Computed values

Cu2HgSiSSe3 (Cm) by DFT-PBEsol => volume per atom 21.2 A^3/atom
TiNbMo5 (Fmm2), (010) surface, 11.2 Å film by DFT (r2SCAN) => average nearest-neighbor distance ⟨d$_{NN}$⟩ 2.681 Å, film thickness measured between the outermost atomic centers 9.192 Å, shortest interatomic distance 2.636 Å
Pd$_{3}$PtGe$_{2}$ (C2/c, No. 15) by OFR2 => density of states within about 0.4 eV of the Fermi energy 0.212 states/eV per atom
Sn$_{3}$Si$_{11}$C$_{2}$ (P3m1, No. 156), Mg dopant on a Sn site (site 1 of 3), 1 of 9 replaced by DFT (r2SCAN) => cell parameter a 3.759 Å, unit cell dimension c 25.76 Å, mean dopant–neighbour distance over the 4 closest atoms 2.491 Å, change in cell volume per atom -1.307 %
double perovskite Ba$_{2}$UZnO$_{6}$, Os dopant on a U site, 1 of 4 replaced by GAM => cell spin magnetic moment 1.997 μ_B, largest atomic spin magnetic moment 1.292 μ_B
SrN$_{6}$ (Fddd, No. 70), Si dopant on a N site (3-fold site), 1 of 36 replaced by SCAN+rVV10 (remark: doubtful: it includes the strain energy of another functional's geometry) => substitution energy E$_{sub}$ 2.90 eV
B$_{2}$S$_{2}$O$_{9}$ (C2, No. 5), sheet, layer count 2 by HSE06+D3 => calculated band gap 9.41 eV
trinickel aluminide (Pmmn, No. 59), (100) slab, 8.1 Å thin film by MS-PBEl => electron work function 4.87 eV
CaMgAuIn (Cmc2$_{1}$, No. 36), (010) slab, 5.2 Å thin film by DFT-PBEsol => surface energy per unit area 0.84 J m⁻²
Pd2AuSn4 (C2/m), (110) surface, 7.5 Å film by DFT-PBEsol => electron work function 4.32 eV
Ba$_{2}$IrO$_{4}$ (I4/mmm, No. 139), Al dopant on an Ir site, 1 of 5 replaced by DFT (LDA) (remark: doubtful: it includes the strain energy of another functional's geometry) => substitution energy E$_{sub}$ -6.43 eV
Sr$_{3}$Zn$_{3}$Ga (P$\bar{1}$, No. 2), (010) slab, 11.1 Å thin film by PET-MAD-S 1.6 (machine-learned potential) => surface energy per unit area 0.43 J m⁻²
HgZnSe$_{2}$ (Cm, No. 8), (010) slab, 4.1 Å thin film by hybrid DFT (HSE06) => EA 3.63 eV
RhPd$_{3}$ (Pm$\bar{3}$m, No. 221), neutral C interstitial defect, simulation box of 32 atoms by SCAN+rVV10 => density of states within about 0.4 eV of the Fermi energy 1.477 states/eV per atom
Cu$_{2}$HfP$_{2}$ (P$\bar{3}$m1, No. 164), (0001) slab, 12.1 Å thin film by vdW-DF2 (remark: doubtful) => electron work function 4.60 eV
rhombohedral beta-CuCNS by DFT (r2SCAN) => cell parameter a 3.787 Å, unit cell dimension c 16.38 Å; vs expt.: a = 3.856, c = 16.453 Å (β, 3R, single crystal, X-ray diffraction)
La$_{6}$InPb$_{2}$ (P$\bar{6}$2m, No. 189) by DFT (r2SCAN) => E$_{f}$ -0.57 eV/atom
Zr$_{8}$CN$_{2}$ (C2/m, No. 12), (001) slab, 14.6 Å thin film by DFT-PBEsol => density of states within about 0.2 eV of the Fermi energy 0.938 states/eV per atom
Y$_{4}$SiSeS$_{2}$ (P2/m, No. 10), neutral vacant Se site, simulation box of 32 atoms by optB88-vdW => density of states within about 0.4 eV of the Fermi energy 0.364 states/eV per atom
Zr2PdNiCu2Ga2 (P-4m2), neutral Ni vacancy, 32-atom cell, from the pure elements by DFT (r2SCAN) => ΔE$_{f}$ 1.00 eV
Ti$_{5}$MnIr$_{6}$ (Immm, No. 71) by hybrid DFT (HSE06) => density of states within about 0.4 eV of the Fermi energy 0.320 states/eV per atom, spin polarisation near the Fermi level 2.05 %, largest atomic spin magnetic moment 4.266 μ_B
MnCo$_{4}$Ni$_{4}$, (100) film, thickness ≈ 11 Å, indices referred to the ordered cell, Fe substituted for the outermost Ni by DFT-PBEsol => total magnetic moment per atom 1.66 μ_B/atom
HfNi$_{2}$Si$_{2}$ (I4/mmm, No. 139) by HSEsol => density of states within about 0.4 eV of the Fermi energy 0.358 states/eV per atom
Cr2Te2BrI (Pmm2), sheet, 2 layers by DFT (LDA) (remark: doubtful) => electron work function 5.80 eV